Crystal & Case & Theory & Remark & ¹¹⁵In NQCC (C_Q) [MHz] & Electric field gradient asymmetry parameter \\
\hline
amorphous In-Ga-Zn-O (In:Ga:Zn = 2:1:1) & In atom (bonded to 6 O at 2.10 to 2.47 Å), defect-free, quenched sample 7 & r2SCAN meta-GGA & such values missed their lab check, which had only other elements; a learned potential made the glass & 267 & 0.71 \\